First-principles data

metal-ferroelectric-metal stack of (111)-oriented Pca2_1 Hf0.5Zr0.5O2 and Rh(111) electrodes at zero bias, 6 cation planes thick, ordered alloy, fcc Rh strained to fit the film, abrupt single-domain model, polarization counted from cubic fluorite, with 1/2 O added for each outermost cation at its top interface, polarized away from the top interface, at the interface that the polarization points toward by r2SCAN+rVV10 (remark: not checked against measurements) -> areal density of contacts from the film's O to the electrode's Rh 6.6 per nm², shortest length of contacts from the film's O to the electrode's Rh 2.02 Å, mean length of contacts from the film's O to the electrode's Rh 2.06 Å, areal density of contacts from the film's Zr to the electrode's Rh 17.7 per nm², shortest length of contacts from the film's Zr to the electrode's Rh 2.89 Å, mean length of contacts from the film's Zr to the electrode's Rh 3.38 Å
tetragonal (P4mm) PbTiO3(001) sandwiched between short-circuited Rh(001) electrodes, 16 cation planes thick, ending in TiO2 below and PbO above, fcc Rh strained to fit the film, abrupt single-domain model, polarized away from the top interface, at the interface that the polarization points toward by r2SCAN+rVV10 (remark: not checked against measurements) -> areal density of contacts from the film's O to the electrode's Rh 13.3 per nm², shortest length of contacts from the film's O to the electrode's Rh 2.11 Å, mean length of contacts from the film's O to the electrode's Rh 2.11 Å, areal density of contacts from the film's Ti to the electrode's Rh 26.6 per nm², shortest length of contacts from the film's Ti to the electrode's Rh 2.72 Å, mean length of contacts from the film's Ti to the electrode's Rh 2.72 Å